Computed values

GGA-PBEsol predicts that the (110) surface of Li3Au [Fm-3m] (6.6 Å film) has a specific surface energy of 0.75 J m-2.

DFT-LDA gives a (11-20)-oriented rhombohedral iron palladium surface [R-3m, no. 166] (6.7 Å film) (remark: doubtful: it includes the strain energy of another functional's geometry) a specific surface energy of 2.38 J m-2.

EAM (force field) predicts that a (100)-oriented monoclinic WMo3 surface [C2/m, no. 12] (8.9 Å film) has a specific surface energy of 2.30 J m-2.

GGA-PBE predicts that a (0001)-oriented hexagonal Ti3Se4 surface [P6_3/m, no. 176] (7.1 Å film) has a specific surface energy of 0.74 J m-2.

GGA-PBE gives the (110) surface of TiTaRu2 [Fm-3m] (4.4 Å film) (remark: doubtful: it includes the strain energy of another functional's geometry) a specific surface energy of 2.25 J m-2.

SevenNet-0 (machine-learned potential) gives the (100) surface plane of umangite (Cu3Se2) (12.8 Å film) a specific surface energy of 0.78 J m-2.

GGA-PBE predicts that a (0001)-oriented C40 HfSn2 surface (5.1 Å film) has a specific surface energy of 1.04 J m-2.

PET-MAD-S 1.6 (machine-learned potential) gives a (001)-oriented orthorhombic Zr2N2O surface [Pnma, no. 62] (12.6 Å film) a specific surface energy of 2.23 J m-2.

LDA (VWN) predicts that the (10-10) surface of SiC [P63/mmc] (12.4 Å film) (remark: doubtful: it includes the strain energy of another functional's geometry) has a specific surface energy of 3.46 J m-2. When SiC (phase not stated) is measured, the mean surface energy is 2.8 J/m² (ceramic).

PET-OMAD-S (machine-learned potential) predicts that a (110)-oriented tetragonal Pb2SSe surface [P4/mmm, no. 123] (6.0 Å film) has a specific surface energy of 0.17 J m-2.

PW91 predicts that a (100)-oriented monoclinic scandia surface [C2/m, no. 12] (16.9 Å film) (remark: doubtful: it includes the strain energy of another functional's geometry) has a specific surface energy of 0.95 J m-2.

rev-vdW-DF2 gives the (11-20) surface of InAlPAs [P3m1] (10.3 Å film) (remark: doubtful: it includes the strain energy of another functional's geometry) a specific surface energy of 0.60 J m-2.

GGA-PBE gives a (110)-oriented tetragonal CoNiCu surface [I4mm, no. 107] (8.7 Å film) (remark: doubtful: it includes the strain energy of another functional's geometry) a specific surface energy of 2.33 J m-2.

PET-MAD-S 1.6 (machine-learned potential) gives a (110)-oriented B1 barium telluride surface (7.5 Å film) a specific surface energy of 0.62 J m-2.

EAM (force field) gives a (100)-oriented orthorhombic AuCu surface [Pmmn, no. 59] (8.4 Å film) a specific surface energy of 1.64 J m-2.

r²SCAN predicts that a (110)-oriented tetragonal Rb2ClI surface [P4/mmm, no. 123] (5.8 Å film) has a specific surface energy of 0.15 J m-2.

BLYP predicts that a (110)-oriented zinc-blende gallium nitride surface (8.0 Å film) has a specific surface energy of 1.52 J m-2.

GGA-PBEsol gives the (11-20) surface of MgCd2O3 [P3m1] (6.9 Å film) a specific surface energy of 0.88 J m-2.

GGA-PBE predicts that a (001)-oriented B1 niobium monocarbide surface (17.8 Å film) (remark: doubtful: it includes the strain energy of another functional's geometry) has a specific surface energy of 1.37 J m-2. In the lab, NbC (Fm-3m) shows a mean surface energy of 2.35 J/m².

GGA-PBEsol gives a (010)-oriented orthorhombic NbWGeSi3 surface [Amm2, no. 38] (6.9 Å film) a specific surface energy of 2.26 J m-2.

PET-MAD-S 1.6 (machine-learned potential) predicts that the (110) surface of TaTiC2 [P4/mmm] (10.9 Å film) has a specific surface energy of 1.77 J m-2.

MACE-MPA-0 (machine-learned potential) predicts that a (10-11)-oriented hexagonal GST124 surface (11.2 Å film) has a specific surface energy of 0.16 J m-2.

DFT-LDA predicts that the (001) surface plane of insoluble anhydrite (calcium sulfate) (3.5 Å film) (remark: doubtful: it includes the strain energy of another functional's geometry) has a specific surface energy of 0.54 J m-2.

revPBE gives the (110) surface of CoPt2Cu [Pmmm] (4.3 Å film) (remark: doubtful: it includes the strain energy of another functional's geometry) a specific surface energy of 1.65 J m-2.